Computed values

a learned potential, quasi-harmonic to first order, on a structure that the potential relaxed and DFT didn't gives MoZn9 in C2/m a mean linear thermal expansion at 300 K by a learned potential of 17.9 10⁻⁶/K, a mean linear thermal expansion from 300 to 1000 K by a learned potential of 18.4 10⁻⁶/K, a mean Grüneisen parameter at 300 K by a learned potential of 1.93 and a thermal pressure coefficient at 300 K by a learned potential of 5.22 MPa/K.
a learned potential, quasi-harmonic to first order, on a structure that the potential relaxed and DFT didn't predicts that PrPd₂Hg₄In₃ in I4/mmm, #139 has a mean linear thermal expansion at 300 K by a learned potential of 15.0 10⁻⁶/K, a mean linear thermal expansion from 300 to 1000 K by a learned potential of 15.3 10⁻⁶/K, a mean Grüneisen parameter at 300 K by a learned potential of 1.98, a thermal pressure coefficient at 300 K by a learned potential of 3.59 MPa/K, a thermal expansion along a at 300 K by a learned potential of 16.9 10⁻⁶/K and a thermal expansion along b at 300 K by a learned potential of 16.9 10⁻⁶/K.
PET-OMAD, quasi-harmonic to first order (on a structure that the potential relaxed and DFT didn't) predicts that Hf₂WB₂ in P4/mbm, #127 has a mean linear thermal expansion at 300 K by a learned potential of 6.0 10⁻⁶/K, a mean linear thermal expansion from 300 to 1000 K by a learned potential of 6.7 10⁻⁶/K, a mean Grüneisen parameter at 300 K by a learned potential of 1.36, a thermal expansion along a at 300 K by a learned potential of 5.2 10⁻⁶/K, a thermal expansion along b at 300 K by a learned potential of 5.2 10⁻⁶/K and a thermal expansion along c at 300 K by a learned potential of 7.6 10⁻⁶/K.
a learned potential, quasi-harmonic to first order, on a structure that the potential relaxed and DFT didn't gives Dy₂Hg₂Sn in P4/mbm, #127 a mean linear thermal expansion at 300 K by a learned potential of 16.2 10⁻⁶/K, a mean Grüneisen parameter at 300 K by a learned potential of 2.18, a thermal pressure coefficient at 300 K by a learned potential of 3.58 MPa/K, a thermal expansion along a at 300 K by a learned potential of 23.8 10⁻⁶/K, a thermal expansion along b at 300 K by a learned potential of 23.8 10⁻⁶/K and a thermal expansion along c at 300 K by a learned potential of 0.9 10⁻⁶/K.